Computed values

| compound | symmetry | case | theory | remark | result |
|---|---|---|---|---|---|
| rhombohedral AuCs5P2 | R-3m | - | r2SCAN | - | bulk modulus 19 GPa |
| tetragonal Ru2YbGe2 | I4/mmm | Ru-site Ag (AgRu), 1 in every 10 substituted | PBEsol | doubtful | density of states within about 0.4 eV of the Fermi level 3.022 states/eV per atom |
| rhombohedral TiLu2MgO6(11-20) surface | R-3 | film thickness 5.4 Å | HSE06 | - | calculated smallest direct gap 5.009 eV |
| orthorhombic AuTa5(100) surface | Cmmm | film thickness 3.4 Å | MS-B86bl | - | work function 3.7 eV |
| tetragonal AlZn4Sc5(101) surface | P4/mmm | film thickness 9.7 Å | r2SCAN | - | surface energy 1.7 J/m² |
| monoclinic VRb2Se5 | C2 | - | r2SCAN+rVV10 | not the ground state | net magnetic moment 0.1 μB per atom |
| monoclinic RhFe5(100) surface | C2/m | film thickness 8.6 Å | r2SCAN | - | mean distance to the nearest neighbour 2.473 Å; distance between the film's outermost nuclei 7.234 Å; shortest distance between two atoms 2.427 Å |
| tetragonal Ni2La2O5(110) surface | P42/m | film thickness 9.3 Å | r2SCAN | - | calculated band gap 0.9 eV |
| CaMgSb2 | Pmmn | neutral Sb-on-Mg antisite, 32-atom cell, from the pure elements | PBEsol | - | formation energy 1.9 eV |
| Ba2AgO3 | Immm | - | MACE-MPA-0 (machine-learned potential) | - | formation energy -1.9 eV per atom |
| monoclinic Ni2TaTe3 | P21/m | free-standing 2D crystal, 1L | PBEsol+DMFT | - | largest lasting moment of a d shell in the paramagnet 0.132 μB; largest instantaneous moment of a d shell 0.997 μB; mass enhancement of the quasiparticles 1.267 |
| CaZnO2 | Pnma | - | r2SCAN+D3(BJ)-ATM | - | formation energy -2.4 eV per atom |